- Ir in Fm-3m, no. 225, Ti_Ir-N_i pair, 108-site supercell, pair separation 4.22 Å, 1 common host neighbor, N coordinated by 4 Ir: r2SCAN (remark: not checked against measurements) binding energy (positive if they attract) 0.053 eV
- Cu in Fm-3m, no. 225, complex of an interstitial N atom and a substitutional P_Cu defect, 108-site cell, 1.67 Å separation, no common host neighbours, N with 4 Cu neighbours: RPBE on rescaled r²SCAN geometries (remark: not checked against measurements) binding energy (positive if they attract) 0.513 eV
- one H atom on free-standing monolayer h-BN with a divacancy: RPBE-D3(0) on r²SCAN+rVV10 geometries (remark: barely checked against measurements) binding energy (at its deepest site, against the free atom, positive if bound) 4.41 eV, energy relative to ½ H2 (at its deepest site) -2.13 eV, energy relative to an adatom on the pristine sheet (at its deepest site) -4.36 eV
- one Sn atom on free-standing monolayer GaSe with one Se vacancy in the upper face: r²SCAN+rVV10 (remark: this method missed its lab check; may not be converged) binding energy (at its deepest site, against the free atom, positive if bound) 3.21 eV, energy relative to the free atom (at the transition state for passing through) -0.43 eV, energy relative to bulk Sn (at its deepest site) 0.18 eV, energy relative to bulk Sn (at the transition state for passing through) 2.96 eV, energy relative to an adatom on the pristine sheet (at its deepest site) -2.37 eV, energy relative to an adatom on the pristine sheet (at the transition state for passing through) 0.42 eV